Computed values

Within PET-MAD-S 1.6 (machine-learned potential), niobium-site platinum in 1T-niobium(IV) sulfide (space group #164) (1 in every 9 substituted) (remark: doubtful: it includes the strain energy of another functional's geometry) is found to have a substitutional energy of 3.08 eV.
Selenium-site chlorine (site 1 of 7) in Sn3ZrSSe7 (space group #1) (1 in every 14 substituted) was studied in r²SCAN+D3(BJ), where its substitutional energy equals -1.36 eV.
Within PET-OMat-S (machine-learned potential), As substituting for Al (next to 4 Al and 8 Ni) in Ni5Al3 (space group Cmmm) (1 in 12) is found to have a substitutional energy of 1.07 eV.
Within r²SCAN, silver-site gold (next to 8 Ag and 4 Al) in AlAg3 (space group #15) (1 in every 24 substituted) is found to have a substitutional energy of -0.45 eV.
Within r²SCAN, Pb substituting for Si (9-fold site) in BaRh6Si4 (space group P-6m2) (1 in 12) is found to have a substitutional energy of 3.55 eV.
Within GGA-PBEsol, Bi substituting for Ge (site 3 of 6) in Ge6Si3C (space group Cm) (1 in 18) (remark: doubtful: it relaxed to a cell whose proportions differ from the given one's by over 8%) is found to have a substitutional energy of 1.76 eV.
Within HSE, tungsten-site chromium in β-tungsten silicide (1 in every 9 substituted) is found to have a substitutional energy of 0.87 eV.
Br substituting for Te (next to 3 In) in In3GaTeSe3 (space group Cm) (1 in 6) was studied in r²SCAN+D3(BJ), where its substitutional energy equals 0.11 eV.